According to MEAM (force field), the Fe1 Mn1 Ni1(110) surface (Pmmm) (slab thickness = 4.0 Å) has a γ_surf of 1.7 J m⁻².
At the r²SCAN+D3(BJ) level, ordered Na1.75Li0.25Se (P-43m) shows a volume per atom of 24 Å³ per atom.
At the PET-OMat-S (machine-learned potential) level, a neutral aluminum-site vacancy (site 2 of 2) in rhombohedral Al4C3 (R-3m) (supercell of 28 atoms, under carbon-rich conditions) shows a formation energy E_f of 4.0 eV.
At the DFT-PBE level, a 2D sheet of ordered Hg0.5Zn0.5Cl2 shows an electron affinity of 5.0 eV.
According to DFT-PBE, the Ge2 W1(001) surface (I4/mmm) (slab thickness = 16.4 Å) has an electron work function of 4.3 eV.
According to vdW-DF2, the (11-20) surface of VTiCN (R3m) (5.8 Å film) has an average DOS within approximately ±0.2 eV of the Fermi level of 0.595 states/eV per atom.
At the DFT-PBEsol level, a neutral phosphorus-site vacancy (next to 3 Os and 6 Ti) in Os1 P1 Ti1 (P31m) (calculated in a cell of 27 atoms) shows an average DOS within approximately ±0.4 eV of the Fermi level of 0.521 states/eV per atom.
At the DFT-r2SCAN level, the ordered YSc0.5In0.5N2(100) surface (I-4m2) (slab thickness = 9.6 Å) shows an E_vac − E_VBM of 3.7 eV.
At the PBE+D3(BJ) level, a 2D sheet of 3R-TaS2 (R3m) (4 monolayers) shows a mean nearest-neighbour (NN) spacing of 2.469 Å, a distance between the outermost atomic planes of 21.06 Å and an average interlayer spacing of 5.971 Å.
According to PBE+D3, the ordered Al0.75In0.25P0.5Sb0.5(010) surface (Cm) (slab thickness = 10.6 Å) has an E_vac − E_VBM of 5.1 eV.
At the PET-OMat-S+D3(BJ) (machine-learned potential) level, zinc on the gallium site in rhombohedral LaGaO3 (1 of 6 replaced) shows a substitution energy of 2.5 eV.
According to rSCAN, a neutral Ge-on-Sn antisite in Sn2GeSiO8 (C2/m) (36-atom cell, from the pure elements) (remark: doubtful: it includes the strain energy of another functional's geometry) has a formation energy E_f of 0.3 eV.